Computed values

Task: estimate the HSE06+SOC result for holes in KMgP (P4/nmm).
Answer: absolute Seebeck coefficient S(T = 900 K) at doping level N = 1e+18 cm⁻³ 780 μV/K, absolute Seebeck coefficient S(T = 900 K) at doping level N = 1e+19 cm⁻³ 582 μV/K, absolute Seebeck coefficient S(T = 900 K) at doping level N = 1e+20 cm⁻³ 384 μV/K and absolute Seebeck coefficient S(T = 900 K) at doping level N = 1e+21 cm⁻³ 195 μV/K